1. Nb36CrSi23 in Pmm2, (110) surface: r2SCAN surface energy σ 2.21 J m-2